Crystal	Symmetry	Case	Functional	γ_surf [J m⁻²]
Al2 Co2 Ni3	C2/m	(100) facet, 3.7 Å thick film	PBEsol	2.55
Ga1 Ti3 Zn2	P4/mmm	(101) facet, 8.1 Å thick film	r2SCAN+SOC	2.12